AcO [P3m1, No. 156], (0001) face by r²SCAN+rVV10 => specific surface energy 0.58 J/m2
Ba₃La₄O₉ [R3, No. 146], (0001) face by DFT (r2SCAN) (remark: may be polar) => specific surface energy 0.80 J/m2
Ba2AlTaO6 [Fm-3m], (211) surface by DFT (r2SCAN) => specific surface energy 1.27 J/m2
PbTaO2N [P31], (10-10) surface by DFT (r2SCAN) => specific surface energy 0.81 J/m2
CdV7F16 [Immm], (100) surface by r²SCAN+U => specific surface energy 0.73 J/m2
GaAl₂N₃ [Cmc2₁, No. 36], (100) face by DFT (r2SCAN) => specific surface energy 2.25 J/m2
VReN₃ [Cmcm, No. 63], (041) face by DFT (r2SCAN) => specific surface energy 1.50 J/m2
Mg13Al16 [I-43m], (211) surface by DFT (r2SCAN) => specific surface energy 0.80 J/m2
Cu5Hg4Si [Cmmm], (010) surface by DFT (r2SCAN) => specific surface energy 0.37 J/m2
Mg₂Ni₃Pt [R-3m, No. 166], (10-11) face by DFT (r2SCAN) => specific surface energy 1.76 J/m2
CdAl₃PbAs₅ [P1, No. 1], (232) face by DFT (r2SCAN) => specific surface energy 0.70 J/m2
Hf2OsCd [P4/nmm], (001) surface by DFT (r2SCAN) => specific surface energy 0.81 J/m2